Calculated properties

At the GGA-PBEsol level, a lithium atom occupying a zinc lattice site (Li(Zn)) in monoclinic Gd2 O4 Zn1 in No. 12 (1 of 4 replaced) shows a theoretical max. energy gap near EF of 2.858 eV and a theoretical energy gap between occupied and unoccupied states of 0.000 eV.
At the vdW-DF3-opt1 level, an iodine atom occupying a chlorine lattice site (I(Cl)) (site 2 of 3) in triclinic Cl3 N3 Ti1 in No. 2 (1 of 12 replaced) shows a theoretical max. energy gap near EF of 1.734 eV and a theoretical energy gap between occupied and unoccupied states of 1.734 eV.